First-principles data

Cu2CdSiS2Se2 (Fmm2) by PBEsol => softest optical mode frequency at q = 0 (negative if unstable) 48.43 cm-1
HfZrTiS6 (P3m1), -1.5% uniaxial strain parallel to [11-20] by r²SCAN+D3(BJ) => volume 21 Å3/atom
Ag2CuPbTe4 (I-42m) by PBEsol (remark: without LO-TO splitting) => highest Γ-point phonon frequency 189 cm-1
MgAgSn2 (P4/mmm) by PET-OMAD-S (machine-learned potential) => elastic stiffness coefficient c44 7.89 GPa, Hill-averaged Poisson ratio 0.431, polycrystalline longitudinal elastic wave velocity vl 3.081 km s⁻¹, transverse wave speed cT in a polycrystalline solid 1.069 km s⁻¹, ΘD (elastic) 129.5 K
AgSnSb (F-43m), +2.25% uniaxial strain parallel to [001] by LDA (remark: doubtful) => softest optical mode frequency at q = 0 (negative if unstable) 64.03 cm-1
CdHg2Zn2Te5 (R3m) by SevenNet-0 (machine-learned potential) => volume 34 Å3/atom
La4S2TeSeH4 (C2/m) by LDA => electron effective mass m* 0.38 m₀
YAlO3 (Imma), -2% uniaxial strain along [100] by r2SCAN => static dielectric constant 19; vs expt.: unstrained YAlO3 (phase not stated): static permittivity = 16 (77 K, at 10 GHz)
Al4SbBi3 (P-43m) by PET-OMAD-S (machine-learned potential) => softest optical mode frequency at q = 0 (negative if unstable) 44.37 cm-1
BaCu2Te2 (P-3m1) by DD-r²SCANH => calculated smallest direct gap 1.658 eV
W10AgAu (C2/m) by r2SCAN => density of states N(E) averaged over approximately EF ± 0.4 eV 0.616 states/eV per atom, polycrystalline shear modulus in the Voigt-Reuss-Hill approximation 84.78 GPa, Young's modulus E in the Hill approximation 231.0 GPa, Hill-averaged Poisson ratio 0.362, polycrystalline longitudinal elastic wave velocity vl 4.622 km s⁻¹, transverse wave speed cT in a polycrystalline solid 2.147 km s⁻¹
Rh7Sn (Fm-3m) by HSE06 => calculated E_gap 0.0 eV
SrAg2Se2 (I4/mmm) by PBEsol => elastic stiffness coefficient c33 106.6 GPa, elastic stiffness coefficient c44 10.19 GPa, Hill-averaged Poisson ratio 0.355, polycrystalline longitudinal elastic wave velocity vl 3.585 km s⁻¹, transverse wave speed cT in a polycrystalline solid 1.698 km s⁻¹, ΘD (elastic) 201.3 K
Co3RhSi8 (P422) by PBEsol => formation enthalpy -0.5 eV/atom
LaAgO3 (Ama2) by PBEsol => transverse wave speed cT in a polycrystalline solid 2.705 km s⁻¹, ΘD (elastic) 367.7 K
δ-WN (P-6m2), +5.4% shear strain between [1-100] and [11-20] by PBEsol => softest optical mode frequency at q = 0 (negative if unstable) 439.6 cm-1
NiSn (P6_3/mmc), keeping the PtSn lattice by rSCAN => magnetization M 0.0 Bohr magnetons per atom
rhombohedral NaN3 by SCAN+rVV10 => volume 14 Å3/atom
InScO3 (R32), on the lattice of InGaO3 by mTASK => calculated E_gap 5.2 eV
Hf2SnSiO8 (Cmm2) by PBEsol => transverse wave speed cT in a polycrystalline solid 3.833 km s⁻¹, ΘD (elastic) 570.2 K
CaPtN (P4_2/mmc) by r²SCAN+SOC => formation enthalpy -0.8 eV/atom
WPt5 (P-62m), P = 3 GPa by PBEsol => volume 15 Å3/atom
TaAg2 (Cmcm) by r²SCAN+SOC => density of states N(E) averaged over approximately EF ± 0.2 eV 0.555 states/eV per atom
CaRhSi3 (I4mm) by BEEF-vdW => formation enthalpy -0.6 eV/atom
ilmenite-type ZnGeO3 (R-3) by HSE06 => calculated E_gap 4.4 eV
beta-TaNO (P2_1/c), (010) in-plane biaxial strain of +0.8% by r2SCAN => static dielectric constant 25
PtCu3 (Pm-3m) by HSEsol => density of states N(E) averaged over approximately EF ± 0.2 eV 0.253 states/eV per atom, mean Fermi velocity ⟨vF⟩ 9.131 10⁵ m/s
TiPtIn (P6_3/mmc) by HSE06 (remark: without LO-TO splitting) => highest Γ-point phonon frequency 221 cm-1
InGa2Al2Sb5 (I-4m2) by PET-MAD-S 1.6 (machine-learned potential) => formation enthalpy -0.2 eV/atom
Ga3AlNAs3 (Pm), +1% biaxial strain parallel to (001), zero out-of-plane strain by GFN1-xTB (tight binding) (remark: without LO-TO splitting) => highest Γ-point phonon frequency 363 cm-1
rhombohedral perovskite LaGaO3, +1.2% uniaxial strain parallel to [1-100] by PBEsol (remark: without LO-TO splitting) => highest Γ-point phonon frequency 692 cm-1
ordered Ba0.75Sr0.25C2 (C2) by HSE06 => calculated E_gap 3.4 eV